Formula  System  Method  Remark  Result
substitutional F at the O site in a-InGaZnO with In:Ga:Zn = 1:1:2  O site, original bond lengths 1.83 Å (Ga) and 1.95, 1.97, 2.05 Å (Zn)  HSE06  a learned potential made the glass; not checked against measurements; one site in one model  E_CBM - E(+/-) -0.67 eV
substitutional nitrogen impurity (N_O) in an amorphous oxide of In and Ga in the atomic ratio 1:1  O site, d(Ga–O) = 1.84, 1.84 Å and d(In–O) = 2.18 Å in the defect-free cell  HISS  a learned potential made the glass; not checked against measurements, and a related check on crystals missed; a single hole may be bound too weakly; one site in one model; includes a lasting rearrangement of the glass  E_CBM - E(+/0) 0.98 eV; E(+/0) - E_VBM 2.81 eV
N occupying the oxygen site in underdense a-InGaZnO4 (ρ = 5.53 g cm⁻³)  nearest neighbors of the original O atom: Ga (1.86 Å), Zn (1.94 Å), In (2.32 Å), In (2.40 Å)  r²SCAN  a learned potential made the glass; not checked against measurements, and a related check on crystals missed; a single hole may be bound too weakly; one site in one model  E_CBM - E(+/0) 0.95 eV; E_CBM - E(0/-) 0.73 eV; E(+/0) - E_VBM 0.51 eV; E(0/-) - E_VBM 0.72 eV
N on O's site in amorphous In-Ga-Zn oxide (In:Ga:Zn = 1:2:1)  at an O site originally bonded to Ga at 1.88 Å, Zn at 2.03 Å, Zn at 2.12 Å, In at 2.32 Å  HSE06 (relaxed in HSE06)  a learned potential made the glass; not checked against measurements, and a related check on crystals missed; one site in one model  E_CBM - E(+/0) 1.19 eV; E_CBM - E(0/-) 1.67 eV; E(+/-) - E_VBM 1.34 eV; E(+/0) - E_VBM 1.57 eV; E(0/-) - E_VBM 1.10 eV
interstitial H in amorphous In-Ga oxide (In:Ga = 2:1)  180-atom sample no. 5  DD-PBE0  a learned potential made the glass; not checked against measurements  Ec − E(+1/-1) between the ground-state sites of the two charge states (q = -1: hydride only) -0.72 eV; Ec − E(+1/-1), lowest-energy site for each charge state -0.53 eV
N on O's site in amorphous Ga-Zn oxide (Ga:Zn = 1:1)  at an O site originally bonded to Ga at 1.79 Å, Zn at 1.90 Å, Zn at 1.95 Å  HISS  a learned potential made the glass; not checked against measurements, and a related check on crystals missed; a single hole may be bound too weakly; one site in one model  E_CBM - E(0/-) 1.29 eV; E(0/-) - E_VBM 2.47 eV
substitutional nitrogen impurity (N_O) in an amorphous oxide of In and Zn in the atomic ratio 1:1  O site, d(Zn–O) = 1.87, 1.95 Å and d(In–O) = 2.03 Å in the defect-free cell  HSE06  a learned potential made the glass; not checked against measurements, and a related check on crystals missed; the RPA puts such levels lower in energy; one site in one model  E_CBM - E(+/-) 0.40 eV
substitutional N at the O site in a-InGaZnO with In:Ga:Zn = 1:3:2  O site, original bond lengths 1.89 Å (Ga) and 1.99, 1.99, 2.00 Å (Zn)  DD-PBE0  a learned potential made the glass; not checked against measurements, and a related check on crystals missed; one site in one model  E_CBM - E(+/-) 1.42 eV; E(+/-) - E_VBM 2.44 eV
amorphous indium gallium zinc oxide (In:Ga:Zn = 3:1:1 in atomic ratio) with interstitial oxygen  at a site where it rests at charge 0 as a peroxide ion, with O bonded to Ga at 1.95 Å, Zn at 2.14 Å, In at 2.30 Å, and O bonded to Zn at 2.09 Å, In at 2.26 Å, In at 2.43 Å  r²SCAN  a learned potential made the glass; not checked against measurements, and a related check on crystals missed; a single hole may be bound too weakly; one site in one model; includes a lasting rearrangement of the glass  E_CBM - E(0/-) 0.28 eV; E_CBM - E(-/2-) 0.92 eV; E(0/-) - E_VBM 0.86 eV; E(-/2-) - E_VBM 0.22 eV
substitutional F at the O site in a-InGaZnO with In:Ga:Zn = 5:1:3  mean across sites  HISS  a learned potential made the glass; not checked against measurements; some sites trap no further electrons; some of its traps are shallow in r2SCAN, and may ionise in a larger cell  E_CBM - E(+/-) -0.76 eV
substitutional N at the O site in a-InGaZnO with In:Ga:Zn = 2:2:1  where the host O had one 1.86 Å bond to Ga and two bonds to In of 2.09 and 2.23 Å  DD-PBE0  a learned potential made the glass; not checked against measurements, and a related check on crystals missed; a single hole may be bound too weakly; one site in one model; includes a lasting rearrangement of the glass  E_CBM - E(+/0) 1.58 eV; E(+/0) - E_VBM 2.13 eV
interstitial molecular O2 in amorphous In2O3  next to a void, where at charge 0 it settles as molecular O2 in the triplet state, both O atoms lacking bonds to metal cations  DD-PBE0  a learned potential made the glass; not checked against measurements, and a related check on crystals missed; one site in one model; includes a lasting rearrangement of the glass  E_CBM - E(0/2-) 0.10 eV; E_CBM - E(-/2-) 0.35 eV
an O vacancy holding one H in amorphous Ga-Zn oxide (Ga:Zn = 2:1)  mean over sites  HSE06  a learned potential made the glass; not checked against measurements; the RPA puts such levels lower in energy; some of its traps are shallow in r2SCAN, and may ionise in a larger cell  E_CBM - E(+/-) -0.22 eV; EC − ε(+1/-1) after any downhill hop in each charge state -0.27 eV
substitutional N at the O site in a-InGaZnO with In:Ga:Zn = 5:1:6  4-fold O site, pre-defect In–O distances 1.99/2.19/2.20/2.24 Å  HSE06  a learned potential made the glass; not checked against measurements, and a related check on crystals missed; the RPA puts such levels lower in energy; one site in one model  E_CBM - E(+/-) 0.99 eV
self-trapped hole center in the peroxide configuration (q = +2) in amorphous In-Ga-Zn oxide (2:1:3 cation ratio)  at most a few Å from an O site at E_VBM, starting coordination 3 × Zn (r = 1.93, 1.95, 2.00 Å) + 1 × In (r = 2.52 Å)  r²SCAN  a learned potential made the glass; not checked against measurements, and a related check on crystals missed; one site in one model; the holes would rather be in the valence band  E_CBM - E(2+/0) 1.25 eV; E(2+/0) - E_VBM -0.21 eV
substitutional chlorine impurity (Cl_O) in an amorphous oxide of Ga and Zn in the atomic ratio 1:2  4-fold O site, pre-defect Zn–O distances 1.90/1.92/1.95/2.04 Å  r²SCAN  a learned potential made the glass; not checked against measurements; one site in one model; includes a lasting rearrangement of the glass  E_CBM - E(+/-) -0.65 eV